First-principles data

## orthorhombic Sb2Se3 (No. 62), F interstitial defect (F_i), Δμi = 0 for all elements, relative to the elemental phases
r2SCAN+rVV10 with HSE06 band edges results
remark: a lower state may be missing; not checked against measurements
formation energy with the Fermi level at midgap: -2.69 eV
most stable charge state with the Fermi level at midgap: -1 e

## amorphous Si2N2O surface bearing 1.7 NH2 groups, 3.4 OH groups and 3.4 NH groups per square nanometer, etch step (*NH)(*O)SiF2 + HF(g) + NH3(g) → (*NH)SiF3 + *OH + NH3(g) (HF breaking the Si-O back bond, with NH3 as the proton's relay; once the site has reacted with 1 HF), at the Si initially bonded to F at 1.58 and 1.60 Å, O at 1.62 Å and N at 1.68 Å, breaking its 1.62 Å bond, 1.18 nm² cell
r2SCAN+rVV10 results
remark: a proton is already shared or passed in the adsorbed state; one patch of a glass that a learned potential made; one site of one small amorphous model; the surface is metastable, as it has a lower form
barrier ZPE correction (referenced to the adsorbed initial state): 0.10 eV
ΔZPE for co-adsorption of both molecules prior to reaction: 0.13 eV

## Ir-substituting Zn at the [001] symmetric tilt Σ5 (310) grain boundary in CsCl-type IrAl, one solute per 0.85 nm² of boundary area
RPBE results
remark: not checked against measurements
solute segregation energy to the energetically preferred site from a substitutional site in bulk IrAl (negative if bound): -1.05 eV

## bare TiN(100), C atom (in C4H10AlO; bonded to H, O and 2 C) of the adsorbed product of the step AlMe2(OiPr) → AlMe(OiPr)* + Me*, coverage 0.86 per nm²
RPBE ΔSCF on r2SCAN+rVV10 geometries results
remark: its lab check passed, but had no case like this; the program warned about the relaxation's electronic state; the product may have lower forms; the hole is probably overscreened in this small cell
binding energy of the C 1s photoemission line (zero at the Fermi level, calibrated using one measured line): 287.46 eV

## fluorine-modified germanium (100) (starting surface: clean, p(2×2) asymmetric dimers, amount added: 15.6 atoms/nm²), recoil ejection of GeF3 from the surface, whole GeF3 group kicked along the outward surface normal, 1 Ge–Ge bond to the surface, group's Ge atom 1.12 Å below the topmost atom, 1.28 nm² cell, 0 K
r²SCAN results
remark: Bader's method divides the host's own bonds unreliably
QTAIM charge of the kicked Ge atom prior to the kick: 1.82 e
mean Bader charge on the bonded Ge neighbors before the kick: 0.15 e

## Cu2Al3 (No. 164), C at a vacancy of Cu near Cu on Al's site, in place of one Al atom on the 2d site
RPBE results
remark: not checked against measurements; a lower pair with a displaced host atom isn't counted; may depend on the cell's size
formation energy relative to the most stable C site in the extreme Cu-rich limit, where a native defect has zero formation energy: 0.00 eV
formation energy relative to the most stable C site in the extreme Al-rich limit, where a native defect has zero formation energy: 0.50 eV
E_f − E_f,min for C sites at mid-range chemical potentials: 0.24 eV

## H_O in a-InScO (In:Sc = 5:1), EF − E_CBM = 0, vs. ½O2 and ½H2
HSE06 (relaxed in HSE06) results
remark: a learned potential made the glass; not checked against measurements
std. dev. of formation energy over sites, q = +1: 0.25 eV

## exchange reaction GeH4(g) + AlI3(g) → GeH3I(g) + AlHI2(g)
transition-state theory with Eckart tunneling on r2SCAN-D4//ωB97X-D3(BJ) results
remark: not checked against measurements
log10 of the high-pressure-limit rate constant (cm³ molecule⁻¹ s⁻¹) at 100 °C: -24.6
log10 of the high-pressure-limit rate constant (cm³ molecule⁻¹ s⁻¹) at 200 °C: -22.2
log10 of the high-pressure-limit rate constant (cm³ molecule⁻¹ s⁻¹) at 300 °C: -20.6
log10 of the high-pressure-limit rate constant (cm³ molecule⁻¹ s⁻¹) at 400 °C: -19.4

## EtSH adsorbed on α-cristobalite SiO2(101) with 4.9 OCH3 per nm², coverage 0.61 per nm², intact
RPBE-D3//r2SCAN+rVV10 results
remark: not checked against measurements; distant slab atoms move, so it may depend on the cell's size; at best metastable, as a reacted form is lower in r2SCAN+rVV10
E_slab+ads − E_slab − E_ads,free: -0.40 eV

## first transition state in the aqueous cleavage of the Ge-O bond of Ge(OH)3-OSiH3 (a cluster model of SiGe's oxide) by acid hydrolysis with H3O⁺, 6 further explicit waters, etchant at 1 mol/L, associative path; at this point: Ge-O forms
B3LYP-D4/C-PCM results
Ge–O distance to the leaving group: 1.779 Å
imaginary-mode frequency νi (magnitude): 76 cm⁻¹
incipient Ge–O bond length: 2.804 Å
angle between the incoming and leaving groups at the reaction center: 169 degrees

## beta-Ga2O3, Be-on-Ga substitution neighboring a Ti-on-Ga substitution (Be_Ga–Ti_Ga), charge +1, spin 1/2, on the Ga site with 4 O at a mean 1.84 Å and the Ga site with 6 O at a mean 2.00 Å, about Cs symmetry, nucleus: Ti with 6 O at 1.87 to 2.10 Å, part of the defect, 3.51 Å from the atom with the most spin
DD-PBE0 on HSE06 geometries results
spin density integrated over the atom's Voronoi cell: -0.001 electrons

## Ag(111) (clean surface), ordered monolayer of the amine C4H11N (R-NH2 → RNH2*, R = butyl), areal density 5.56 nm⁻², 2-molecule supercell
r2SCAN+rVV10 on rev-vdW-DF2 geometries results
remark: not checked against measurements; not every molecule is bonded to the surface
grafting energy per molecule from the vapour onto the ungrafted surface (favourable when negative): -0.89 eV